DFT (r2SCAN) predicts that ZnLi2Br2I2 [P1, no. 1] has a static dielectric constant of 5.3.